Simulation summary

[DFT (r2SCAN)] YPd4Zn8 in C2/m, #12, Cd_Zn defect (12-fold site), 1 in every 16 substituted: substitutional energy = 0.5 eV
[PBEsol+DMFT] SrNi2F6(11-20) in P-31m, #162, thickness t = 7.8 Å: maximum dynamically screened moment of a d shell in the paramagnetic state = 1.934 μB, highest instantaneous on-site magnetic moment of the d electrons = 1.951 μB
[DFT-PBEsol] Al2AsSb in Pmc21: electron effective mass = 0.16 m0
[DFT (r2SCAN)] Zr2InN in Cmcm, #63: E_form = -1.2 eV per atom